Calculated properties

Within binary-encounter-Bethe (BEB) theory on Hartree-Fock orbitals with an ωB97M-V threshold, gaseous CF3CF2CH3 (name: 1,1,1,2,2-pentafluoropropane) (remark: not checked against measurements; its ionization threshold is unsure) is found to have a rate coefficient for ionization by electron impact (Maxwell–Boltzmann distribution, k_BT_e = 2 eV) of 2e-17 m³/s, a rate coefficient for ionization by electron impact (Maxwell–Boltzmann distribution, k_BT_e = 3 eV) of 3.3e-16 m³/s, a rate coefficient for ionization by electron impact (Maxwell–Boltzmann distribution, k_BT_e = 5 eV) of 4e-15 m³/s and a rate coefficient for ionization by electron impact (Maxwell–Boltzmann distribution, k_BT_e = 10 eV) of 3.6e-14 m³/s.
Within binary-encounter-Bethe (BEB) theory on Hartree-Fock orbitals with an ωB97M-V threshold, gaseous SnH2Et2 (name: diethyldihydridotin) (remark: not checked against measurements) is found to have a rate coefficient for ionization by electron impact (Maxwell–Boltzmann distribution, k_BT_e = 2 eV) of 3.9e-16 m³/s, a rate coefficient for ionization by electron impact (Maxwell–Boltzmann distribution, k_BT_e = 3 eV) of 3.2e-15 m³/s, a rate coefficient for ionization by electron impact (Maxwell–Boltzmann distribution, k_BT_e = 5 eV) of 2.1e-14 m³/s and a rate coefficient for ionization by electron impact (Maxwell–Boltzmann distribution, k_BT_e = 10 eV) of 1.1e-13 m³/s.
gaseous Cl2 (name: chlorine) was studied in binary-encounter-Bethe (BEB) theory on Hartree-Fock orbitals with an ωB97M-V threshold (remark: not checked against measurements), where its rate coefficient for ionization by electron impact (Maxwell–Boltzmann distribution, k_BT_e = 2 eV) equals 1.1e-16 m³/s, its rate coefficient for ionization by electron impact (Maxwell–Boltzmann distribution, k_BT_e = 3 eV) equals 1.1e-15 m³/s, its rate coefficient for ionization by electron impact (Maxwell–Boltzmann distribution, k_BT_e = 5 eV) equals 7.8e-15 m³/s and its rate coefficient for ionization by electron impact (Maxwell–Boltzmann distribution, k_BT_e = 10 eV) equals 4.3e-14 m³/s.
Within binary-encounter-Bethe (BEB) theory on Hartree-Fock orbitals with an ωB97M-V threshold, gaseous ReOCl2 (name: dichlorooxorhenium) (remark: not checked against measurements; Hartree-Fock's electronic state may differ from DFT's) is found to have a rate coefficient for ionization by electron impact (Maxwell–Boltzmann distribution, k_BT_e = 2 eV) of 1.8e-16 m³/s, a rate coefficient for ionization by electron impact (Maxwell–Boltzmann distribution, k_BT_e = 3 eV) of 1.7e-15 m³/s, a rate coefficient for ionization by electron impact (Maxwell–Boltzmann distribution, k_BT_e = 5 eV) of 1.2e-14 m³/s and a rate coefficient for ionization by electron impact (Maxwell–Boltzmann distribution, k_BT_e = 10 eV) of 7.1e-14 m³/s.
gaseous Si(CF3)4 (name: tetrakis(trifluoromethyl)silane) was studied in binary-encounter-Bethe (BEB) theory on Hartree-Fock orbitals with an ωB97M-V threshold (remark: not checked against measurements; its ionization threshold is unsure), where its rate coefficient for ionization by electron impact (Maxwell–Boltzmann distribution, k_BT_e = 2 eV) equals 4.1e-17 m³/s, its rate coefficient for ionization by electron impact (Maxwell–Boltzmann distribution, k_BT_e = 3 eV) equals 5.7e-16 m³/s, its rate coefficient for ionization by electron impact (Maxwell–Boltzmann distribution, k_BT_e = 5 eV) equals 6.6e-15 m³/s and its rate coefficient for ionization by electron impact (Maxwell–Boltzmann distribution, k_BT_e = 10 eV) equals 6e-14 m³/s.
gaseous CFClBr (name: bromochlorofluoromethyl radical) was studied in binary-encounter-Bethe (BEB) theory on Hartree-Fock orbitals with an ωB97M-V threshold (remark: not checked against measurements), where its rate coefficient for ionization by electron impact (Maxwell–Boltzmann distribution, k_BT_e = 2 eV) equals 2e-16 m³/s, its rate coefficient for ionization by electron impact (Maxwell–Boltzmann distribution, k_BT_e = 3 eV) equals 1.6e-15 m³/s, its rate coefficient for ionization by electron impact (Maxwell–Boltzmann distribution, k_BT_e = 5 eV) equals 1.1e-14 m³/s and its rate coefficient for ionization by electron impact (Maxwell–Boltzmann distribution, k_BT_e = 10 eV) equals 5.9e-14 m³/s.
gaseous PHBr (name: bromohydridophosphorus) was studied in binary-encounter-Bethe (BEB) theory on Hartree-Fock orbitals with an ωB97M-V threshold (remark: not checked against measurements), where its rate coefficient for ionization by electron impact (Maxwell–Boltzmann distribution, k_BT_e = 2 eV) equals 3.2e-16 m³/s, its rate coefficient for ionization by electron impact (Maxwell–Boltzmann distribution, k_BT_e = 3 eV) equals 2.4e-15 m³/s, its rate coefficient for ionization by electron impact (Maxwell–Boltzmann distribution, k_BT_e = 5 eV) equals 1.4e-14 m³/s and its rate coefficient for ionization by electron impact (Maxwell–Boltzmann distribution, k_BT_e = 10 eV) equals 6.6e-14 m³/s.
gaseous Hf(OEt)3 (name: triethoxohafnium) was studied in binary-encounter-Bethe (BEB) theory on Hartree-Fock orbitals with an ωB97M-V threshold (remark: not checked against measurements; Hartree-Fock's electronic state may differ from DFT's), where its rate coefficient for ionization by electron impact (Maxwell–Boltzmann distribution, k_BT_e = 2 eV) equals 1.3e-15 m³/s, its rate coefficient for ionization by electron impact (Maxwell–Boltzmann distribution, k_BT_e = 3 eV) equals 6.6e-15 m³/s, its rate coefficient for ionization by electron impact (Maxwell–Boltzmann distribution, k_BT_e = 5 eV) equals 3.4e-14 m³/s and its rate coefficient for ionization by electron impact (Maxwell–Boltzmann distribution, k_BT_e = 10 eV) equals 1.7e-13 m³/s.
gaseous Ti(NMe2)2(OH)2 (name: bis(dimethylamido)dihydroxotitanium) was studied in binary-encounter-Bethe (BEB) theory on Hartree-Fock orbitals with an ωB97M-V threshold (remark: not checked against measurements; Hartree-Fock's electronic state may differ from DFT's), where its rate coefficient for ionization by electron impact (Maxwell–Boltzmann distribution, k_BT_e = 2 eV) equals 6.2e-16 m³/s, its rate coefficient for ionization by electron impact (Maxwell–Boltzmann distribution, k_BT_e = 3 eV) equals 4.3e-15 m³/s, its rate coefficient for ionization by electron impact (Maxwell–Boltzmann distribution, k_BT_e = 5 eV) equals 2.6e-14 m³/s and its rate coefficient for ionization by electron impact (Maxwell–Boltzmann distribution, k_BT_e = 10 eV) equals 1.4e-13 m³/s.
gaseous Al(CF3)3 (name: tris(trifluoromethyl)aluminium) was studied in binary-encounter-Bethe (BEB) theory on Hartree-Fock orbitals with an ωB97M-V threshold (remark: not checked against measurements), where its rate coefficient for ionization by electron impact (Maxwell–Boltzmann distribution, k_BT_e = 2 eV) equals 5e-17 m³/s, its rate coefficient for ionization by electron impact (Maxwell–Boltzmann distribution, k_BT_e = 3 eV) equals 6e-16 m³/s, its rate coefficient for ionization by electron impact (Maxwell–Boltzmann distribution, k_BT_e = 5 eV) equals 6.2e-15 m³/s and its rate coefficient for ionization by electron impact (Maxwell–Boltzmann distribution, k_BT_e = 10 eV) equals 5.2e-14 m³/s.
gaseous Hf(iPr)Cl3 (name: trichloro(isopropyl)hafnium) was studied in binary-encounter-Bethe (BEB) theory on Hartree-Fock orbitals with an ωB97M-V threshold (remark: not checked against measurements; Hartree-Fock's electronic state may differ from DFT's), where its rate coefficient for ionization by electron impact (Maxwell–Boltzmann distribution, k_BT_e = 2 eV) equals 3.3e-16 m³/s, its rate coefficient for ionization by electron impact (Maxwell–Boltzmann distribution, k_BT_e = 3 eV) equals 3.2e-15 m³/s, its rate coefficient for ionization by electron impact (Maxwell–Boltzmann distribution, k_BT_e = 5 eV) equals 2.4e-14 m³/s and its rate coefficient for ionization by electron impact (Maxwell–Boltzmann distribution, k_BT_e = 10 eV) equals 1.3e-13 m³/s.
gaseous Mn(OH) (name: hydroxomanganese) was studied in binary-encounter-Bethe (BEB) theory on Hartree-Fock orbitals with an ωB97M-V threshold (remark: not checked against measurements; Hartree-Fock's electronic state may differ from DFT's), where its rate coefficient for ionization by electron impact (Maxwell–Boltzmann distribution, k_BT_e = 2 eV) equals 5.2e-16 m³/s, its rate coefficient for ionization by electron impact (Maxwell–Boltzmann distribution, k_BT_e = 3 eV) equals 2.7e-15 m³/s, its rate coefficient for ionization by electron impact (Maxwell–Boltzmann distribution, k_BT_e = 5 eV) equals 1.2e-14 m³/s and its rate coefficient for ionization by electron impact (Maxwell–Boltzmann distribution, k_BT_e = 10 eV) equals 4.7e-14 m³/s.
Within binary-encounter-Bethe (BEB) theory on Hartree-Fock orbitals with an ωB97M-V threshold, gaseous SiBr2I (name: dibromoiodosilyl radical) (remark: not checked against measurements) is found to have a rate coefficient for ionization by electron impact (Maxwell–Boltzmann distribution, k_BT_e = 2 eV) of 6.3e-16 m³/s, a rate coefficient for ionization by electron impact (Maxwell–Boltzmann distribution, k_BT_e = 3 eV) of 4.7e-15 m³/s, a rate coefficient for ionization by electron impact (Maxwell–Boltzmann distribution, k_BT_e = 5 eV) of 2.8e-14 m³/s and a rate coefficient for ionization by electron impact (Maxwell–Boltzmann distribution, k_BT_e = 10 eV) of 1.3e-13 m³/s.
Within binary-encounter-Bethe (BEB) theory on Hartree-Fock orbitals with an ωB97M-V threshold, gaseous CH2ClI (name: chloroiodomethane) (remark: not checked against measurements) is found to have a rate coefficient for ionization by electron impact (Maxwell–Boltzmann distribution, k_BT_e = 2 eV) of 5e-16 m³/s, a rate coefficient for ionization by electron impact (Maxwell–Boltzmann distribution, k_BT_e = 3 eV) of 3.6e-15 m³/s, a rate coefficient for ionization by electron impact (Maxwell–Boltzmann distribution, k_BT_e = 5 eV) of 2e-14 m³/s and a rate coefficient for ionization by electron impact (Maxwell–Boltzmann distribution, k_BT_e = 10 eV) of 9.1e-14 m³/s.
gaseous La(OMe)3 (name: trimethoxolanthanum) was studied in binary-encounter-Bethe (BEB) theory on Hartree-Fock orbitals with an ωB97M-V threshold (remark: not checked against measurements; Hartree-Fock's electronic state may differ from DFT's), where its rate coefficient for ionization by electron impact (Maxwell–Boltzmann distribution, k_BT_e = 2 eV) equals 4.1e-16 m³/s, its rate coefficient for ionization by electron impact (Maxwell–Boltzmann distribution, k_BT_e = 3 eV) equals 3.3e-15 m³/s, its rate coefficient for ionization by electron impact (Maxwell–Boltzmann distribution, k_BT_e = 5 eV) equals 2.2e-14 m³/s and its rate coefficient for ionization by electron impact (Maxwell–Boltzmann distribution, k_BT_e = 10 eV) equals 1.2e-13 m³/s.
Within binary-encounter-Bethe (BEB) theory on Hartree-Fock orbitals with an ωB97M-V threshold, gaseous CuCp(OH) (name: (cyclopentadienyl)(hydroxo)copper) (remark: not checked against measurements; Hartree-Fock's electronic state may differ from DFT's) is found to have a rate coefficient for ionization by electron impact (Maxwell–Boltzmann distribution, k_BT_e = 2 eV) of 5.3e-16 m³/s, a rate coefficient for ionization by electron impact (Maxwell–Boltzmann distribution, k_BT_e = 3 eV) of 3.5e-15 m³/s, a rate coefficient for ionization by electron impact (Maxwell–Boltzmann distribution, k_BT_e = 5 eV) of 1.9e-14 m³/s and a rate coefficient for ionization by electron impact (Maxwell–Boltzmann distribution, k_BT_e = 10 eV) of 9.6e-14 m³/s.
gaseous TiF4(py) (name: tetrafluoro(pyridine)titanium) was studied in binary-encounter-Bethe (BEB) theory on Hartree-Fock orbitals with an ωB97M-V threshold (remark: not checked against measurements; Hartree-Fock's electronic state may differ from DFT's), where its rate coefficient for ionization by electron impact (Maxwell–Boltzmann distribution, k_BT_e = 2 eV) equals 1.5e-16 m³/s, its rate coefficient for ionization by electron impact (Maxwell–Boltzmann distribution, k_BT_e = 3 eV) equals 1.5e-15 m³/s, its rate coefficient for ionization by electron impact (Maxwell–Boltzmann distribution, k_BT_e = 5 eV) equals 1.2e-14 m³/s and its rate coefficient for ionization by electron impact (Maxwell–Boltzmann distribution, k_BT_e = 10 eV) equals 8.2e-14 m³/s.
Within binary-encounter-Bethe (BEB) theory on Hartree-Fock orbitals with an ωB97M-V threshold, gaseous CoCl3 (name: cobalt trichloride) (remark: not checked against measurements; Hartree-Fock's electronic state may differ from DFT's) is found to have a rate coefficient for ionization by electron impact (Maxwell–Boltzmann distribution, k_BT_e = 2 eV) of 1.2e-16 m³/s, a rate coefficient for ionization by electron impact (Maxwell–Boltzmann distribution, k_BT_e = 3 eV) of 1.4e-15 m³/s, a rate coefficient for ionization by electron impact (Maxwell–Boltzmann distribution, k_BT_e = 5 eV) of 1.2e-14 m³/s and a rate coefficient for ionization by electron impact (Maxwell–Boltzmann distribution, k_BT_e = 10 eV) of 7.1e-14 m³/s.
gaseous SbMe2(iPr) (name: isopropyldimethylantimony) was studied in binary-encounter-Bethe (BEB) theory on Hartree-Fock orbitals with an ωB97M-V threshold (remark: not checked against measurements), where its rate coefficient for ionization by electron impact (Maxwell–Boltzmann distribution, k_BT_e = 2 eV) equals 8.1e-16 m³/s, its rate coefficient for ionization by electron impact (Maxwell–Boltzmann distribution, k_BT_e = 3 eV) equals 5.2e-15 m³/s, its rate coefficient for ionization by electron impact (Maxwell–Boltzmann distribution, k_BT_e = 5 eV) equals 2.9e-14 m³/s and its rate coefficient for ionization by electron impact (Maxwell–Boltzmann distribution, k_BT_e = 10 eV) equals 1.4e-13 m³/s.
Within binary-encounter-Bethe (BEB) theory on Hartree-Fock orbitals with an ωB97M-V threshold, gaseous PbI2 (name: lead diiodide) (remark: not checked against measurements; too low, as an outer core shell is left out) is found to have a rate coefficient for ionization by electron impact (Maxwell–Boltzmann distribution, k_BT_e = 2 eV) of 1.1e-15 m³/s, a rate coefficient for ionization by electron impact (Maxwell–Boltzmann distribution, k_BT_e = 3 eV) of 7.3e-15 m³/s, a rate coefficient for ionization by electron impact (Maxwell–Boltzmann distribution, k_BT_e = 5 eV) of 3.7e-14 m³/s and a rate coefficient for ionization by electron impact (Maxwell–Boltzmann distribution, k_BT_e = 10 eV) of 1.5e-13 m³/s.
gaseous SeI2 (name: selenium diiodide) was studied in binary-encounter-Bethe (BEB) theory on Hartree-Fock orbitals with an ωB97M-V threshold (remark: not checked against measurements), where its rate coefficient for ionization by electron impact (Maxwell–Boltzmann distribution, k_BT_e = 2 eV) equals 8.6e-16 m³/s, its rate coefficient for ionization by electron impact (Maxwell–Boltzmann distribution, k_BT_e = 3 eV) equals 5.8e-15 m³/s, its rate coefficient for ionization by electron impact (Maxwell–Boltzmann distribution, k_BT_e = 5 eV) equals 3.1e-14 m³/s and its rate coefficient for ionization by electron impact (Maxwell–Boltzmann distribution, k_BT_e = 10 eV) equals 1.3e-13 m³/s.
Within binary-encounter-Bethe (BEB) theory on Hartree-Fock orbitals with an ωB97M-V threshold, gaseous GeH2Me (name: dihydrido(methyl)germanium) (remark: not checked against measurements) is found to have a rate coefficient for ionization by electron impact (Maxwell–Boltzmann distribution, k_BT_e = 2 eV) of 4.1e-16 m³/s, a rate coefficient for ionization by electron impact (Maxwell–Boltzmann distribution, k_BT_e = 3 eV) of 2.5e-15 m³/s, a rate coefficient for ionization by electron impact (Maxwell–Boltzmann distribution, k_BT_e = 5 eV) of 1.3e-14 m³/s and a rate coefficient for ionization by electron impact (Maxwell–Boltzmann distribution, k_BT_e = 10 eV) of 6.1e-14 m³/s.
Within binary-encounter-Bethe (BEB) theory on Hartree-Fock orbitals with an ωB97M-V threshold, gaseous Zr(CF3)(OMe)3 (name: trimethoxo(trifluoromethyl)zirconium) (remark: not checked against measurements; Hartree-Fock's electronic state may differ from DFT's) is found to have a rate coefficient for ionization by electron impact (Maxwell–Boltzmann distribution, k_BT_e = 2 eV) of 1.9e-16 m³/s, a rate coefficient for ionization by electron impact (Maxwell–Boltzmann distribution, k_BT_e = 3 eV) of 2e-15 m³/s, a rate coefficient for ionization by electron impact (Maxwell–Boltzmann distribution, k_BT_e = 5 eV) of 1.6e-14 m³/s and a rate coefficient for ionization by electron impact (Maxwell–Boltzmann distribution, k_BT_e = 10 eV) of 1e-13 m³/s.
gaseous HfO(OH) (name: hydroxooxohafnium) was studied in binary-encounter-Bethe (BEB) theory on Hartree-Fock orbitals with an ωB97M-V threshold (remark: not checked against measurements; Hartree-Fock's electronic state may differ from DFT's), where its rate coefficient for ionization by electron impact (Maxwell–Boltzmann distribution, k_BT_e = 2 eV) equals 6.2e-16 m³/s, its rate coefficient for ionization by electron impact (Maxwell–Boltzmann distribution, k_BT_e = 3 eV) equals 3.2e-15 m³/s, its rate coefficient for ionization by electron impact (Maxwell–Boltzmann distribution, k_BT_e = 5 eV) equals 1.5e-14 m³/s and its rate coefficient for ionization by electron impact (Maxwell–Boltzmann distribution, k_BT_e = 10 eV) equals 6.2e-14 m³/s.
gaseous NbFCl2 (name: dichlorofluoroniobium) was studied in binary-encounter-Bethe (BEB) theory on Hartree-Fock orbitals with an ωB97M-V threshold (remark: not checked against measurements; Hartree-Fock's electronic state may differ from DFT's), where its rate coefficient for ionization by electron impact (Maxwell–Boltzmann distribution, k_BT_e = 2 eV) equals 2.5e-16 m³/s, its rate coefficient for ionization by electron impact (Maxwell–Boltzmann distribution, k_BT_e = 3 eV) equals 2e-15 m³/s, its rate coefficient for ionization by electron impact (Maxwell–Boltzmann distribution, k_BT_e = 5 eV) equals 1.4e-14 m³/s and its rate coefficient for ionization by electron impact (Maxwell–Boltzmann distribution, k_BT_e = 10 eV) equals 7.4e-14 m³/s.
Within binary-encounter-Bethe (BEB) theory on Hartree-Fock orbitals with an ωB97M-V threshold, gaseous Ru(EtCp)(CO) (name: carbonyl(ethylcyclopentadienyl)ruthenium) (remark: not checked against measurements; Hartree-Fock's electronic state may differ from DFT's) is found to have a rate coefficient for ionization by electron impact (Maxwell–Boltzmann distribution, k_BT_e = 2 eV) of 1.2e-15 m³/s, a rate coefficient for ionization by electron impact (Maxwell–Boltzmann distribution, k_BT_e = 3 eV) of 6.7e-15 m³/s, a rate coefficient for ionization by electron impact (Maxwell–Boltzmann distribution, k_BT_e = 5 eV) of 3.6e-14 m³/s and a rate coefficient for ionization by electron impact (Maxwell–Boltzmann distribution, k_BT_e = 10 eV) of 1.7e-13 m³/s.
Within binary-encounter-Bethe (BEB) theory on Hartree-Fock orbitals with an ωB97M-V threshold, gaseous CH2ClBr (name: bromochloromethane) (remark: not checked against measurements) is found to have a rate coefficient for ionization by electron impact (Maxwell–Boltzmann distribution, k_BT_e = 2 eV) of 2.4e-16 m³/s, a rate coefficient for ionization by electron impact (Maxwell–Boltzmann distribution, k_BT_e = 3 eV) of 2.1e-15 m³/s, a rate coefficient for ionization by electron impact (Maxwell–Boltzmann distribution, k_BT_e = 5 eV) of 1.4e-14 m³/s and a rate coefficient for ionization by electron impact (Maxwell–Boltzmann distribution, k_BT_e = 10 eV) of 7.1e-14 m³/s.
Within binary-encounter-Bethe (BEB) theory on Hartree-Fock orbitals with an ωB97M-V threshold, gaseous OsF5 (name: osmium pentafluoride) (remark: not checked against measurements; Hartree-Fock's electronic state may differ from DFT's) is found to have a rate coefficient for ionization by electron impact (Maxwell–Boltzmann distribution, k_BT_e = 2 eV) of 1.3e-17 m³/s, a rate coefficient for ionization by electron impact (Maxwell–Boltzmann distribution, k_BT_e = 3 eV) of 2.2e-16 m³/s, a rate coefficient for ionization by electron impact (Maxwell–Boltzmann distribution, k_BT_e = 5 eV) of 2.9e-15 m³/s and a rate coefficient for ionization by electron impact (Maxwell–Boltzmann distribution, k_BT_e = 10 eV) of 2.7e-14 m³/s.
gaseous SiH3(dmp) (name: (3-dimethylaminopropyl)silane) was studied in binary-encounter-Bethe (BEB) theory on Hartree-Fock orbitals with an ωB97M-V threshold (remark: not checked against measurements), where its rate coefficient for ionization by electron impact (Maxwell–Boltzmann distribution, k_BT_e = 2 eV) equals 4.8e-16 m³/s, its rate coefficient for ionization by electron impact (Maxwell–Boltzmann distribution, k_BT_e = 3 eV) equals 3.7e-15 m³/s, its rate coefficient for ionization by electron impact (Maxwell–Boltzmann distribution, k_BT_e = 5 eV) equals 2.4e-14 m³/s and its rate coefficient for ionization by electron impact (Maxwell–Boltzmann distribution, k_BT_e = 10 eV) equals 1.3e-13 m³/s.
gaseous GaMe2(dmae) (name: (2-dimethylaminoethoxo)dimethylgallium) was studied in binary-encounter-Bethe (BEB) theory on Hartree-Fock orbitals with an ωB97M-V threshold (remark: not checked against measurements), where its rate coefficient for ionization by electron impact (Maxwell–Boltzmann distribution, k_BT_e = 2 eV) equals 4.9e-16 m³/s, its rate coefficient for ionization by electron impact (Maxwell–Boltzmann distribution, k_BT_e = 3 eV) equals 3.8e-15 m³/s, its rate coefficient for ionization by electron impact (Maxwell–Boltzmann distribution, k_BT_e = 5 eV) equals 2.5e-14 m³/s and its rate coefficient for ionization by electron impact (Maxwell–Boltzmann distribution, k_BT_e = 10 eV) equals 1.4e-13 m³/s.
gaseous TaCl5(PH3) (name: pentachloro(phosphine)tantalum) was studied in binary-encounter-Bethe (BEB) theory on Hartree-Fock orbitals with an ωB97M-V threshold (remark: not checked against measurements; Hartree-Fock's electronic state may differ from DFT's), where its rate coefficient for ionization by electron impact (Maxwell–Boltzmann distribution, k_BT_e = 2 eV) equals 3.3e-16 m³/s, its rate coefficient for ionization by electron impact (Maxwell–Boltzmann distribution, k_BT_e = 3 eV) equals 3.5e-15 m³/s, its rate coefficient for ionization by electron impact (Maxwell–Boltzmann distribution, k_BT_e = 5 eV) equals 2.7e-14 m³/s and its rate coefficient for ionization by electron impact (Maxwell–Boltzmann distribution, k_BT_e = 10 eV) equals 1.5e-13 m³/s.
gaseous AsOCl (name: chlorooxoarsenic) was studied in binary-encounter-Bethe (BEB) theory on Hartree-Fock orbitals with an ωB97M-V threshold (remark: not checked against measurements), where its rate coefficient for ionization by electron impact (Maxwell–Boltzmann distribution, k_BT_e = 2 eV) equals 1.1e-16 m³/s, its rate coefficient for ionization by electron impact (Maxwell–Boltzmann distribution, k_BT_e = 3 eV) equals 1.1e-15 m³/s, its rate coefficient for ionization by electron impact (Maxwell–Boltzmann distribution, k_BT_e = 5 eV) equals 8.6e-15 m³/s and its rate coefficient for ionization by electron impact (Maxwell–Boltzmann distribution, k_BT_e = 10 eV) equals 4.9e-14 m³/s.